crystal, symmetry, system, method, remark, magnetization M [Bohr magnetons per atom]
NiSb₂O₆, P4₂/mnm, -, HSE06 hybrid DFT, -, 0.22
TiVO4, P21/m, -, HSE06 hybrid DFT, -, 0.17
Ba₂RuO₂Se₂, C2/m, "(0 1 0) face, 4.0 Å thick film", DFT (PBEsol), -, 0.29
Fe4Ni, R-3m, "(10-11) surface, 6.3 Å film", BEEF-vdW, -, 2.33
CrZrTaC₃, Imm2, -, DFT (PBEsol), -, 0.31
PuOs₂Si₂, I4/mmm, "(1 0 0) face, 6.1 Å thick film", DFT (PBEsol), -, 1.06
Fe₂Al, I4₁/amd, "(0 0 1) face, 22.3 Å thick film", GAM, -, 1.62
Ti₃CrCuTe₈, R3m, -, r2SCAN meta-GGA, -, 0.24
VNiPtSi₃, I2₁2₁2₁, -, optPBE-vdW, -, 0.10
Al, -, "film with its surfaces parallel to the (0001) planes, thickness of about 14 Å, with substitution of the outermost Al by Ti", r2SCAN meta-GGA, -, 0.52
V₂Fe₃NiZn₆, I4mm, -, r2SCAN meta-GGA, doubtful, 0.72
URuGa, P6̄2m, "(101̄0) face, 5.8 Å thick film", r2SCAN meta-GGA, -, 0.77
RuCo₄Si₅, Cmmm, -, DFT (PBEsol), -, 0.17
CsReCl₆, -, "film with its surfaces parallel to the (112̄0) planes, thickness ≈ 14 Å, indices referred to the ordered cell, F substituted for the outermost Cl", r2SCAN meta-GGA, -, 0.25
MnPtAl, P63/mmc, -, BEEF-vdW, -, 1.12
In2V2O7, C2/m, "(110) surface, 10.3 Å film", vdW-DF-cx, -, 0.00